DFT results

rhombohedral In4SrAs2 (space group R-3m), at the lattice parameters of Li4SrAs2; r2SCAN meta-GGA; avg. NN distance r_NN: 2.715 Å; mean distance between the In site and its first-shell neighbors: 2.925 Å
monoclinic Zn2CrO4 (space group C2/c), at the lattice parameters of Zn2WO4; HSE06 hybrid DFT; avg. NN distance r_NN: 1.813 Å; mean bond length between the Cr site and its 4 nearest neighbours: 1.769 Å
monoclinic La2Ni4Sb2CN (space group C2/m), [010] axis strained by +1.5%, remaining dimensions unchanged; r2SCAN meta-GGA; avg. NN distance r_NN: 2.138 Å; min. N–1NN distance: 1.893 Å; longest N–X distance (X = first-shell neighbor): 1.893 Å
hexagonal Zr3Pd2NiAl3 (space group P-62m), [11-20] axis strained by +1%, remaining dimensions unchanged; r2SCAN meta-GGA; avg. NN distance r_NN: 2.642 Å; min. Ni–1NN distance: 2.468 Å; longest Ni–X distance (X = first-shell neighbor): 2.476 Å
tetragonal ordered In0.5Ga0.5Bi (space group I-42d), +3.6% equibiaxial strain in (001), other strain components zero; r2SCAN meta-GGA; avg. NN distance r_NN: 2.866 Å; min. Ga–1NN distance: 2.824 Å; longest Ga–X distance (X = first-shell neighbor): 2.824 Å
orthorhombic NbNi2Al8 (space group Immm), +4.5% equibiaxial strain in (100), other strain components zero; r2SCAN meta-GGA; avg. NN distance r_NN: 2.636 Å; min. Ni–1NN distance: 2.571 Å; longest Ni–X distance (X = first-shell neighbor): 2.863 Å
Co2Cu3NiAl6 (space group Pm), +4.5% uniaxial strain along [001], other dimensions held; r2SCAN meta-GGA; avg. NN distance r_NN: 2.483 Å; min. Co–1NN distance: 2.432 Å; longest Co–X distance (X = first-shell neighbor): 2.562 Å
CuAg7 (space group Fm-3m), +2% biaxial strain in the (100) plane, other dimensions held; r2SCAN meta-GGA; avg. NN distance r_NN: 2.866 Å; min. Ag–1NN distance: 2.866 Å; longest Ag–X distance (X = first-shell neighbor): 2.923 Å
orthorhombic ScIn2Se4 (space group Imma), at the lattice parameters of ScIn2S4; r2SCAN meta-GGA; avg. NN distance r_NN: 2.555 Å; mean bond length between the Se site and its 4 nearest neighbours: 2.618 Å
tetragonal Ti4RuAu (space group P4/mmm), at the lattice parameters of Zr4RuAu; r2SCAN meta-GGA; avg. NN distance r_NN: 2.932 Å; mean distance between the Ti site and its first-shell neighbors: 3.094 Å
tetragonal Ta8W (space group I4/mmm), +5.4% shear, axes [100] and [001]; r2SCAN meta-GGA; avg. NN distance r_NN: 2.771 Å; min. Ta–1NN distance: 2.755 Å; longest Ta–X distance (X = first-shell neighbor): 3.334 Å
orthorhombic Ga3AlPAs3 (space group Pmm2), at the lattice parameters of Ga3AlPSb3; r2SCAN meta-GGA; avg. NN distance r_NN: 2.576 Å; mean bond length between the As site and its 4 nearest neighbours: 2.599 Å
hexagonal Zr4NiGaN2 (space group P-6m2), at the lattice parameters of Ti4NiGaN2; r2SCAN meta-GGA; avg. NN distance r_NN: 2.258 Å; mean bond length between the Zr site and its 3 nearest neighbours: 2.146 Å
monoclinic Rb2TeBr2Cl2I2 (space group C2/m), [010] axis strained by -4.5%, remaining dimensions unchanged; HSE06 hybrid DFT; avg. NN distance r_NN: 2.851 Å; min. I–1NN distance: 2.916 Å; longest I–X distance (X = first-shell neighbor): 2.916 Å
monoclinic IrAlCl6 (space group C2/m), at the lattice parameters of CoAlCl6; r²SCAN+rVV10; avg. NN distance r_NN: 2.314 Å; mean bond length between the Ir site and its 6 nearest neighbours: 2.341 Å
MnAlBSnO6 (space group R3), on the lattice of HgAlBSnO6; DFT (PBEsol); avg. NN distance r_NN: 1.692 Å; mean bond length between the Mn site and its 6 nearest neighbours: 2.414 Å
tetragonal lanthanum arsenate (LaAsO4) (space group I4_1/a), at the lattice parameters of LaSbO4; HSE06 hybrid DFT; avg. NN distance r_NN: 1.854 Å; mean bond length between the As site and its 4 nearest neighbours: 1.715 Å
rhombohedral Co2NiPt2 (space group R3m), at the lattice parameters of Co2NiAl2; r2SCAN meta-GGA; avg. NN distance r_NN: 2.398 Å; mean bond length between the Pt site and its 14 nearest neighbours: 2.640 Å
trigonal Ba2AlGaSn2H2 (space group P3m1), [0001] axis strained by +2.25%, remaining dimensions unchanged; r2SCAN meta-GGA; avg. NN distance r_NN: 2.221 Å; min. Sn–1NN distance: 2.711 Å; longest Sn–X distance (X = first-shell neighbor): 2.730 Å
rhombohedral CsRbSn2O3 (space group R-3m), +2.4% shear, axes [1-100] and [0001]; HSE06 hybrid DFT; avg. NN distance r_NN: 2.362 Å; min. O–1NN distance: 2.048 Å; longest O–X distance (X = first-shell neighbor): 2.054 Å
ZrTi3B2 (space group P-1), +1.5% biaxial strain in the (100) plane, other dimensions held; r2SCAN meta-GGA; avg. NN distance r_NN: 2.202 Å; min. Zr–1NN distance: 2.496 Å; longest Zr–X distance (X = first-shell neighbor): 2.565 Å
trigonal AuAgPd2In2 (space group P3m1), +3% equibiaxial strain in (0001), other strain components zero; r2SCAN meta-GGA; avg. NN distance r_NN: 2.832 Å; min. Pd–1NN distance: 2.817 Å; longest Pd–X distance (X = first-shell neighbor): 3.443 Å
Nb15In (space group Pm-3m), +3% shear strain between [001] and [110]; r2SCAN meta-GGA; avg. NN distance r_NN: 2.807 Å; min. In–1NN distance: 2.925 Å; longest In–X distance (X = first-shell neighbor): 3.314 Å
LaPdCuCd (space group R3m), on the lattice of LaPdCuZn; r2SCAN meta-GGA; avg. NN distance r_NN: 2.703 Å; mean bond length between the Cd site and its 6 nearest neighbours: 2.614 Å